Simulation summary

PET-MAD-S 1.6+D3(BJ) (machine-learned potential) gives BCuHg₂S₂Se₂ (P1, No. 1) an alloy formation enthalpy from the I4̄ parent compounds CuHg₂BS₄ and CuHg₂BSe₄ of 2.220 meV/atom.